{"compound": "Y4Au3Zn", "space_group": "P4/mmm", "system": "Ni substituting for Zn, 1 in 4", "method": "DFT-r2SCAN", "density of states within about 0.4 eV of the Fermi level [states/eV per atom]": 0.581}
{"compound": "uranous oxide", "space_group": "Fm-3m", "system": "neutral v(U) defect, simulation box of 24 atoms", "method": "OFR2", "remark": "doubtful", "density of states within about 0.4 eV of the Fermi level [states/eV per atom]": 0.819, "spin polarisation near the Fermi level [%]": 91.21}